Simulation summary

Compound; Case; Method; Remark; Result
aqueous reaction with reactants SiH3F and H2O and products SiH2F(OH) and H2; undissociated species, c = 1 mol/L, pure H2O as implicit solvent only; PBE0-D3(BJ)/SMD//B3LYP-D4; checked against only a few measurements; Gibbs energy of reaction at 25 °C -78.7 kJ/mol
the aqueous reaction HF + P(O)(OH)2(OB(OH)2) → H3PO4 + BF(OH)2; undissociated molecules at 1 mol/L in pure water, no explicit solvent; DLPNO-CCSD(T)/CBS//B3LYP-D4 plus ωB97M-V/SMD solvation; "ωB97M-V favors borates' fluorination far too much, to judge by measurements; the continuum hydrates HF too weakly"; Gibbs energy of reaction at 25 °C -30.0 kJ/mol
solution-phase reaction H3PO4 + InCl2(SbH2)(H2O) → P(O)(OH)2(OInCl2(H2O)) + SbH3 (solvent: water); undissociated species, c = 1 mol/L, pure H2O as implicit solvent only; PBE0-D3(BJ)/SMD//B3LYP-D4; checked against only a few measurements; Gibbs energy of reaction at 25 °C 36.9 kJ/mol
aqueous reaction with reactants Si(OH)2(CH3)(OSiH3) and NH3 and products Si(OH)2(CH3)(NH2) and SiH3(OH); undissociated species, c = 1 mol/L, pure H2O as implicit solvent only; ωB97M-V/SMD//B3LYP-D4; checked against only a few measurements; "Gibbs energy of reaction at 25 °C 54.1 kJ/mol; electronic energy of reaction 59.9 kJ/mol"